Simulation summary

HSE predicts that Ti₂AuNiCu₂In₂ (space group P4̄m2) has a calculated band gap of 0.0 eV.

HSEsol predicts that SrNbO₃ (space group P6₃mc) (external pressure of 15 GPa) (remark: doubtful) has a calculated band gap of 1.0 eV.